First-principles data

r2SCAN predicts that MgSbAs [Pna21] has a crystal density of 3.945 g/cm3, a mean distance to the closest neighbouring atom of 2.605 angstrom, a lattice parameter a of 10.56 angstrom, a lattice constant b of 5.938 angstrom, a cell length c of 5.933 angstrom and a mean separation ⟨d⟩ between antimony and its 4 closest neighbors of 2.741 angstrom.